Computed values

At the r²SCAN level, Al5Ti3N8 [R-3m] shows a volume per atom of 8.8 Å³/atom.
At the r²SCAN level, Dy2MgSnO6 [P2_1/c] shows a volume per atom of 11.9 Å³/atom.